First-principles data

Mo(110)-(2×1)-O (0.5 ML, threefold hollow sites), reaction H2 → H* + H* (on the surface's metal atoms), 1.12 nm² cell by optB88-vdW//r2SCAN+rVV10 (remark: not checked against measurements) → reaction energy from the separated reactants to the adsorbed products -0.67 eV
the reaction cyclo[C(CH(CH3)2)CHCC(CH3)(O)CHCH]* + O* → cyclo[C(CH(CH2)(CH3))CHCC(CH3)(O)CHCH]* + OH* on Ru(10-15) by optB88-vdW//rev-vdW-DF2 (remark: not checked against measurements) → ΔE_r (each adsorbed species calculated separately) 0.03 eV